Zr3Pd12In [P4/mmm] was studied in r²SCAN, where its L* equals 84, its CIE a* equals -1, its CIELAB b* equals -1 and its CIELAB chroma C* equals 2.
Zr4RhPt [I422] was studied in r²SCAN, where its L* equals 81, its CIE a* equals 0.00, its CIELAB b* equals 4 and its CIELAB chroma C* equals 4.
Ni<sub>3</sub>Te<sub>2</sub> [No. 72] was studied in r²SCAN, where its L* equals 79, its CIE a* equals 3, its CIELAB b* equals 7 and its CIELAB chroma C* equals 8.
Within r²SCAN, Hf<sub>3</sub>TaC<sub>4</sub> [No. 65] is found to have a L* of 67, a CIE a* of -4, a CIELAB b* of -2 and a CIELAB chroma C* of 4.
BaCu<sub>12</sub>Si<sub>6</sub> [No. 166] was studied in r²SCAN, where its L* equals 78, its CIE a* equals -1, its CIELAB b* equals 4 and its CIELAB chroma C* equals 4.
YCu<sub>9</sub>Ag<sub>2</sub> [No. 166] was studied in r²SCAN, where its L* equals 83, its CIE a* equals 4, its CIELAB b* equals 3 and its CIELAB chroma C* equals 5.
Y<sub>2</sub>RuIrIn [No. 44] was studied in r²SCAN, where its L* equals 75, its CIE a* equals 0.00, its CIELAB b* equals -1 and its CIELAB chroma C* equals 1.
Within r2SCAN+rVV10, NbW3Te6Se2 [Pmm2] is found to have a L* of 71, a CIE a* of -1, a CIELAB b* of 3 and a CIELAB chroma C* of 4.
Zr<sub>5</sub>TaSi<sub>4</sub> [No. 83] was studied in r²SCAN, where its L* equals 75, its CIE a* equals 1, its CIELAB b* equals 4 and its CIELAB chroma C* equals 4.
Ra<sub>2</sub>YCr<sub>3</sub>O<sub>8</sub> [No. 123] was studied in r2SCAN+U, where its L* equals 50, its CIE a* equals -2, its CIELAB b* equals 1 and its CIELAB chroma C* equals 2.
Within r²SCAN, YAu<sub>4</sub>GaAl<sub>2</sub> [No. 166] is found to have a L* of 83, a CIE a* of 0.00, a CIELAB b* of 0.00 and a CIELAB chroma C* of 1.
Within r²SCAN, La3Ni2Si3 [Cmcm] is found to have a L* of 73, a CIE a* of 0.00, a CIELAB b* of 1 and a CIELAB chroma C* of 1.
Within r²SCAN, MgAu<sub>5</sub>Ge [No. 123] is found to have a L* of 89, a CIE a* of 0.00, a CIELAB b* of 10 and a CIELAB chroma C* of 10.
Within r²SCAN, TaP [I41md] is found to have a L* of 74, a CIE a* of 0.00, a CIELAB b* of 1 and a CIELAB chroma C* of 1.
Pt2PdAl [Fmmm] was studied in r²SCAN, where its L* equals 84, its CIE a* equals -4, its CIELAB b* equals 5 and its CIELAB chroma C* equals 6.
Ti2Ni2Pt2ZnAl [P-4m2] was studied in r²SCAN, where its L* equals 75, its CIE a* equals 2, its CIELAB b* equals 0.00 and its CIELAB chroma C* equals 2.
Within r²SCAN, V [No. 223] is found to have a L* of 82, a CIE a* of -1, a CIELAB b* of 6 and a CIELAB chroma C* of 6.
ThB2C [R-3m] was studied in r²SCAN, where its L* equals 75, its CIE a* equals -2, its CIELAB b* equals 3 and its CIELAB chroma C* equals 3.
TmPtIn [No. 189] was studied in r²SCAN, where its L* equals 75, its CIE a* equals 0.00, its CIELAB b* equals -2 and its CIELAB chroma C* equals 2.
Within r²SCAN, La<sub>2</sub>Pd<sub>3</sub>InSi<sub>4</sub> [No. 115] is found to have a L* of 75, a CIE a* of -2, a CIELAB b* of 1 and a CIELAB chroma C* of 2.
Within r²SCAN, WFe<sub>2</sub>Ir [No. 119] is found to have a L* of 80, a CIE a* of 0.00, a CIELAB b* of 0.00 and a CIELAB chroma C* of 1.
BaFeSi<sub>3</sub> [No. 107] was studied in r²SCAN, where its L* equals 74, its CIE a* equals 1, its CIELAB b* equals -4 and its CIELAB chroma C* equals 4.
EuOBr [No. 129] was studied in r2SCAN+rVV10, where its L* equals 41, its CIE a* equals 0.00, its CIELAB b* equals 0.00 and its CIELAB chroma C* equals 0.00.
Ca<sub>5</sub>Mg [No. 123] was studied in r²SCAN, where its L* equals 88, its CIE a* equals -1, its CIELAB b* equals 12 and its CIELAB chroma C* equals 12.